Calculated properties

According to GGA-PBEsol, the (010) surface of Sc2VC2 (C2/c) (9.7 Å film) has a work function φ of 2.91 eV.